Task: estimate the r2SCAN meta-GGA result for monoclinic BaAu$_{4}$Sn (space group C2/m).
Answer: volume 24.2 Å³ per atom

Q: What does r2SCAN meta-GGA give for Sr5Mg3 (space group P4/mmm)?
A: The unscreened plasma energy of free electrons is 3.74 eV, the least unscreened plasma energy over polarisations is 3.64 eV, the lowest plasmon is 8.04 eV, the plasmonic quality −ε1/ε2 at 633 nm is 1.3, the sunlight absorbed by an opaque piece is 33 % and the daylight through a 10 nm film is 56 %.

Q: What does r2SCAN+U give for monoclinic LiTi$_{3}$O$_{6}$ (space group Cm)?
A: The energy above hull is 5 meV/atom and the density is 3.92 g/cm³.

Task: estimate the r2SCAN meta-GGA result for rhombohedral SrIrPd$_{2}$Ga$_{4}$ (space group R-3m).
Answer: width of hyperbolic range 0.00 eV and mean interband ε2 from 800 to 2500 nm 22